DFT results

compound & space group & case & functional & result \\
\hline
Nb & Im-3m & - & DFT (PBE) & electronic DOS in a window of about ±0.2 eV centered on the Fermi energy 1.548 states/eV per atom; mean Fermi speed 5.507 10⁵ m/s \\
potassium zinc telluride K₆ZnTe₄ & #186 & (0001)-plane biaxial strain: +1% & DFT (PBE) & cell length a 11.09 angstrom; c-axis lattice parameter 8.383 angstrom; ρ 3.013 g/cm3; average nearest-neighbour interatomic distance 3.188 angstrom; shortest Zn nearest-neighbour distance 2.750 angstrom; maximum distance from Zn to its first-shell neighbors 2.769 angstrom \\